β-Si3N4(0001) with NH2 and NH coverages of 6.0 and 6.0 nm⁻², band of the C-H stretch of CH3 bonded to N (the 2nd highest in wavenumber of 4 such; one mode per cell) at the reacting site after the step N-H* + Hf(NEtMe)4 → N-Hf(NEtMe)3* + HNEtMe, cell area 1.5 nm²; rev-vdW-DF2 (remark: not checked against measurements; the product may have lower forms); out-of-plane IR intensity per cell: 1.9 km/mol